First-principles data

| Crystal | Case | Theory | Remark | raw formation energy of an added O atom with respect to O2 at 0 K [eV] |
|---|---|---|---|---|
| orthorhombic (Pca2_1) Hf0.5Zr0.5O2(001) ferroelectric capacitor with Mo(110) electrodes at zero bias | 8 cation planes thick, ordered alloy, bcc Mo strained to fit the film, abrupt single-domain model, polarization counted from cubic fluorite, polarized from bottom to top, with one added O atom between cation planes 6 and 7 from the bottom, one per 79 Å², neutral cell | PBEsol on r2SCAN+rVV10 geometries | not checked against measurements; includes a change in the film far from the defect | -1.76 |